First-principles data

| Crystal | Symmetry | System | Method | Result |
|---|---|---|---|---|
| V₄C₂N | C2/c | no spin | r2SCAN | crystal density 5.82 g/cm^3; cohesion energy 6.33 eV/atom; Fermi-level density of states 0.54 per eV per atom |
| TiHf₂YN₄ | P6₃/mmc | - | r2SCAN | cell volume per atom 11.8 A^3/atom |
| FeNi₂OF₅ | P4̄2₁m | - | r²SCAN+U | magnetic moment per atom 0.00 μB per atom |
| YPb₂F₇ | Immm | - | PBE | cell volume per atom 14.9 A^3/atom |